DFT results

Q: What does r2SCAN on r2SCAN+rVV10 geometries give for a surface Rh atom (bonded to 9 Rh, and to 2 C of the adsorbate; 0.2 Å above the adsorbate-free surface's top heavy atom) beside reacted Cr(CO)6 (split into C4CrO4 (on Rh) and 2 × CO (on Rh)) on pristine Rh(111) (coverage 1.01 per nm²) (remark: other products may be lower)?
A: The ground-state q$_{Bader}$(Rh) is 0.11 e and the final-state Bader charge of Rh, including the core-hole charge is 0.00 e.

Task: estimate the r²SCAN result for Rh diffusion via vacancies in Ti$_{2}$AlN (space group P6$_{3}$/mmc) (on Al's site, paired with a vacancy of Al).
Answer: QTAIM charge of Rh in the ground-state configuration -2.27 e, m_Rh, lowest-energy state 0.04 μ_B, ΔV$_{rel}$ (ground state) -2.0 Å3, shortest Rh-Ti distance in the lowest-energy state 2.77 Å and shortest Rh-Al distance in the lowest-energy state 2.81 Å

Q: What does r²SCAN give for an additional rhodium atom in the amorphous Na$_{2}$Si$_{2}$O$_{5}$ matrix (charge 0, mean over cells' lowest sites) (remark: a learned potential made the glass)?
A: The Q$_{B}$(Rh) is -0.03 e and the total spin magnetic moment is 1 μ_B.

Task: estimate the r²SCAN result for an additional rhodium atom in the amorphous Si$_{2}$N$_{2}$O matrix (charge +3, mean over cells' lowest sites) (remark: a learned potential made the glass; the guest binds to a flaw of the glass in some cells).
Answer: Q$_{B}$(Rh) 0.94 e and total spin magnetic moment 0.7 μ_B